Calculations on a (110) slab of AlN (F-43m) (15.5-Å-thick slab) with CHGNet 0.3.0 (machine-learned potential) yield a specific surface energy of 1.6 J m⁻².